Q: What does r²SCAN give for K2Ca2I5Br [P1]?
A: The average volume per atom is 43.8 Å^3/atom.

Q: What does PBEsol give for Hf2S (hafnium sulfide) [P6_3/mmc, no. 194] (-1.2% (10-10) biaxial strain)?
A: The strain energy Es is 4.288 meV per atom and the avg. in-plane stress (+ = tension) is -3.190 GPa.

Q: What does r2SCAN+rVV10 give for Pb4SSnTe4 [R-3m, no. 166] (+2% (10-10) biaxial strain)?
A: The average volume per atom is 32.6 Å^3/atom.

Task: estimate the SCAN result for ScGe2TaO8 [I-4m2].
Answer: harmonic mean of the directional hole effective masses 2.743 m_e

Task: estimate the PBEsol result for SnPbTe2 [P4/mmm].
Answer: average volume per atom 32.2 Å^3/atom

Task: estimate the MS0 result for AsGa3P2 [Imm2, no. 44].
Answer: average volume per atom 21.2 Å^3/atom

Task: estimate the LDA result for W3VSi4 (tungsten vanadium silicide) [Pmmm, no. 47].
Answer: average volume per atom 13.7 Å^3/atom

Q: What does r2SCAN+SOC give for ordered Hf0.5Ti0.5Au [P4mm, no. 99]?
A: The average volume per atom is 18.0 Å^3/atom.